* Ag$_{5}$PS$_{4}$Cl$_{2}$ [Amm2]: DFT-r2SCAN density of states effective mass for electrons 0.27 m₀, effective density of states in the conduction band at room temperature 3.4e+18 cm⁻³, energy separation between the two lowest conduction bands 1.34 eV, hole effective mass m$_{p}$* 1.4 m₀, hole density-of-states effective mass 3.4 m₀, VB effective density of states at room temperature 1.6e+20 cm⁻³